{"compound": "F-terminated m-HfO2(-111) (18.3 F nm⁻²)", "system": "C atom (bonded to H, 2 C and Mg; C-C 1.42 Å, C-Mg 2.31 Å; one of 5 alike) of intact adsorbed MgCp2, adsorbed at an areal density of 0.76/nm²", "method": "r2SCAN on r2SCAN+rVV10 geometries", "remark": "the surface is metastable, as it has a lower form; partly dissociated, with a bond stretched by over 18%; a bond of the surface opens", "ground-state QTAIM charge of C [e]": -0.25, "C Bader charge (core-hole state, incl. hole charge) [e]": -1.30, "increase in the adsorbate's Bader electron population with the core hole (an overestimate of the charge transfer)": 0.09, "full span of initial-state C 1s XPS shifts within the set of like atoms (highest − lowest) [eV]": 0.14}
{"compound": "α-cristobalite SiO2(101) slab with single (Q3) silanols at a coverage of 4.9 nm⁻²", "system": "C atom (in C3H7O2V; bonded to 3 H and C; one of 2 alike) of the adsorbed product of the step O-VO(OiPr)2* + H → O-VO(OiPr)* + iPrOH (earlier: VO(OiPr)3 binds at O-H and loses OiPr as iPrOH), adsorbed at an areal density of 0.61/nm²", "method": "r2SCAN on r2SCAN+rVV10 geometries", "remark": "the product may have lower forms", "ground-state QTAIM charge of C [e]": 0.00, "C Bader charge (core-hole state, incl. hole charge) [e]": -1.08, "increase in the adsorbate's Bader electron population with the core hole (an overestimate of the charge transfer)": 0.11}